Simulation summary

MACE-MPA-0 (machine-learned potential) predicts that Ti<sub>2</sub>CrCN<sub>2</sub> (#156) (remark: without LO-TO splitting) has a highest zone-center phonon of 579 cm⁻¹.
PET-OMAD-S (machine-learned potential) predicts that AgYO<sub>2</sub> (#194) (biaxial ε<sub>∥</sub> = -0.5%, (11-20) plane) has a volume of 16.0 Å³ per atom.